Calculated properties

surface reaction SiH₄* + F* ⟶ SiH₃* + HF* over Si-terminated NbSi₂(101̄2) with 16.3 nm⁻² of preadsorbed F, cell cross-section 1.53 nm^2; optB88-vdW//rev-vdW-DF2 (remark: the same calculation in rev-vdW-DF2 missed its lab check on clean surfaces' barriers; the layer has a lower arrangement that the search missed; the surface itself rearranges; the layer rearranges into a higher form than its reference, and a lower one may exist; may include a further rebuilding of the surface; only an estimate, as no saddle converged; it binds differently on the clean surface); E_TS(covered) − E_TS(clean), both relative to the gas phase 2.02 eV
decomposition of AlH₃(N(CH₃)₃)* into AlH₂(N(CH₃)₃)* and H* on Ru(0001) with a preadsorbed F layer of 11.8 nm⁻², cell cross-section 1.02 nm^2; harmonic transition-state theory on r2SCAN+rVV10//rev-vdW-DF2 (remark: the same calculation in rev-vdW-DF2 missed its lab check on clean surfaces' barriers; the saddle has no imaginary mode on a rigid slab; any barrier to entering the layer is left out; the saddle is mainly another motion than the bond's breaking; may be too fast, as any rise to the separated fragments isn't counted); log₁₀ of the reaction probability per gas-surface collision at 300 °C, without blocking by the layer 0.0
F adatom on Ir(100), F at 1.7 at./nm², strongest binding site; r2SCAN+rVV10 on rescaled rev-vdW-DF2 geometries (remark: the same calculation in rev-vdW-DF2 missed its lab check on pure metals; the real surface reconstructs, unlike this one); E_ads (F, ref. HF − ½ H₂ gas), negative if exothermic -0.19 eV
OH-terminated amorphous SiO₂ (4.1 OH nm⁻²), band of the Si-O stretch of OH bonded to Si (mixed with the bend of OH bonded to Si; the higher in wavenumber of 2 such; one mode per cell) at the reacting site before the step O-H* + O-Ru(C5H5)* → (O)2Ru* + CpH (earlier: RuCp2 binds at O-H and loses Cp as CpH), supercell cross-section 1.5 nm²; PBEsol (remark: not checked against measurements; one small patch, and a learned potential made the glass); infrared intensity I_⊥ (per cell, field perpendicular to the surface plane) 15 km/mol